cubic BaZrO$_3$(100) on top of tetragonal ZnGa$_2$Te$_4$(100) | r²SCAN+rVV10 with HSE06 band edges | valence band discontinuity ΔE$_v$ (positive if higher in BaZrO$_3$): -0.223 eV | conduction band discontinuity ΔE$_c$ (positive if higher in BaZrO$_3$): 2.92 eV
monolayer ZrS2 on Ru(10-10) | r²SCAN+rVV10 with HSE06 band edges (remark: the sheet didn't stay whole; this method failed a lab check: a barrier's change between two contacts, against spectra) | n-type SBH: 0.733 eV | p-type SBH: 1.25 eV
RhGe/CdTe(110) stack | r²SCAN with HSE06 band edges (remark: this method failed a lab check: a barrier's change between two contacts on one III–V crystal; this method failed a lab check: a barrier's change between two nitrides or other such compounds on Si or Ge) | n-type SBH: 0.0812 eV | p-type SBH: 1.16 eV
I41md TaP(103) on Fm-3m Cu(111) | r²SCAN+rVV10 | work per unit area to separate the interface into two free surfaces: 2.85 J/m^2 | minimum interfacial distance: 2.21 Å | contact potential difference Φ(TaP) − Φ(Cu): 0.0223 eV
1L-Mo$_{0.25}$W$_{0.75}$Te$_2$/1L-WSe$_2$ | r²SCAN+rVV10 with HSE06 band edges (remark: this method failed a lab check: barrier for holes) | valence band discontinuity ΔE$_v$ (positive if higher in WSe$_2$): -0.382 eV
WSe$_2$ monolayer/Au(100) interface | r²SCAN+rVV10 | work per unit area to rigidly separate the interface: 0.718 J/m^2 | monolayer–substrate separation: 2.80 Å | work function Φ of the contact: 5.20 eV | change in E$_{vac}$ after adding the 2D layer: -0.813 eV
hexagonal MgB$_2$(0001) on a CsCl-type TmTl(111) substrate | r²SCAN+rVV10 | work per unit area to separate the interface into two free surfaces: 3.35 J/m^2 | minimum interfacial distance: 2.63 Å | contact potential difference Φ(MgB$_2$) − Φ(TmTl): 1.76 eV
GaFe$_4$Mn in P$\bar{1}$ | DFT-r2SCAN | shear elastic modulus: 67 GPa | Young's modulus E: 172 GPa
GeH on PtSe2 | HSE06 with r²SCAN's spin-orbit shift | theoretical energy gap of PtSe$_2$: 1.74 eV | theoretical energy gap of GeH: 1.95 eV
rhombohedral Ge$_4$As$_2$Te$_7$(0001) on a hexagonal K$_3$Sb(10$\bar{1}$0) substrate | r²SCAN+rVV10 | work per unit area to separate the interface into two free surfaces: 0.334 J/m^2 | minimum interfacial distance: 3.36 Å | dipole-induced potential shift at the interface: 1.82 eV
MnCoAl in I4mm | DFT-r2SCAN | mass per unit volume: 6.06 g/cm^3 | energy relative to the most stable decomposition products: 29 meV per atom | cohesive energy: 4.21 eV/atom | Fermi-level density of states: 0.18 per eV per atom
tetragonal Ta$_5$Si$_3$(110) on an orthorhombic Rb$_2$S$_3$(110) substrate | r²SCAN+rVV10 (remark: this method failed a lab check: work of separation) | work per unit area to separate the interface into two free surfaces: 1.96 J/m^2
orthorhombic LaAsTe(001) on a tetragonal BaTiO$_3$(100) substrate | r²SCAN+rVV10 | work per unit area to separate the interface into two free surfaces: 1.53 J/m^2 | minimum interfacial distance: 2.49 Å | dipole-induced potential shift at the interface: -0.166 eV
tetragonal HfO$_2$(100) on a tetragonal CuAlS$_2$(110) substrate | r²SCAN+rVV10 | work per unit area to separate the interface into two free surfaces: 1.93 J/m^2 | minimum interfacial distance: 1.82 Å | dipole-induced potential shift at the interface: -2.66 eV
KTa$_{0.5}$Nb$_{0.5}$O$_3$/CaZrO$_3$ heterojunction, (001) orientation, at the in-plane lattice constant of SrZrO$_3$ | a dielectric-dependent hybrid + SOC | valence band discontinuity ΔE$_v$ (positive if higher in KTa$_{0.5}$Nb$_{0.5}$O$_3$): 0.648 eV | theoretical energy gap of KTa$_{0.5}$Nb$_{0.5}$O$_3$: 3.05 eV | theoretical energy gap of CaZrO$_3$: 5.98 eV
Fm-3m Ag(110) on Pnma PrScO3(001) | r²SCAN+rVV10 | minimum interfacial distance: 2.20 Å | dipole-induced potential shift at the interface: 0.426 eV
cubic Ge(110) on a cubic NaCl(100) substrate, coincidence cell 2 | r²SCAN+rVV10 | work per unit area to separate the interface into two free surfaces: 0.227 J/m^2 | minimum interfacial distance: 3.04 Å | dipole-induced potential shift at the interface: 0.347 eV
wolframite InNbO$_4$(010) on top of cubic BeS(110) | r²SCAN+rVV10 with HSE06 band edges | valence band discontinuity ΔE$_v$ (positive if higher in InNbO$_4$): -2.55 eV | conduction band discontinuity ΔE$_c$ (positive if higher in InNbO$_4$): -1.76 eV
cubic MgAg(111) on a trigonal CaMg$_2$Bi$_2$(0001) substrate | r²SCAN+rVV10 (remark: this method failed a lab check: work of separation) | work per unit area to separate the interface into two free surfaces: 1.55 J/m^2
Al$_{0.125}$Ga$_{0.875}$N/Al$_{0.9375}$Ga$_{0.0625}$N heterojunction, (0001) orientation, at the in-plane lattice constant of GaN | HSE06 + SOC | conduction band discontinuity ΔE$_c$ (positive if higher in Al$_{0.9375}$Ga$_{0.0625}$N): 1.09 eV | theoretical energy gap of Al$_{0.125}$Ga$_{0.875}$N: 3.47 eV | theoretical energy gap of Al$_{0.9375}$Ga$_{0.0625}$N: 4.93 eV
cubic YPt$_3$(100) on a rock-salt NdS(100) substrate | r²SCAN+rVV10 | work per unit area to separate the interface into two free surfaces: 2.93 J/m^2 | minimum interfacial distance: 2.99 Å | contact potential difference Φ(YPt$_3$) − Φ(NdS): 2.90 eV
CF on HfS2 | HSE06 with r²SCAN's spin-orbit shift | theoretical energy gap of HfS$_2$: 2.01 eV | theoretical energy gap of CF: 4.91 eV
In$_{0.3125}$Al$_{0.6875}$As/InP heterojunction, (001) orientation, at the in-plane lattice constant of InP | HSE06 + SOC | conduction band discontinuity ΔE$_c$ (positive if higher in InP): -0.489 eV | valence band discontinuity ΔE$_v$ (positive if higher in In$_{0.3125}$Al$_{0.6875}$As): 0.164 eV | theoretical energy gap of In$_{0.3125}$Al$_{0.6875}$As: 1.71 eV | theoretical energy gap of InP: 1.38 eV
cubic HfO$_2$(111) on a trigonal Mg$_3$Nb$_6$O$_{11}$(0001) substrate | r²SCAN+rVV10 | work per unit area to separate the interface into two free surfaces: 0.936 J/m^2 | minimum interfacial distance: 1.87 Å | dipole-induced potential shift at the interface: -0.361 eV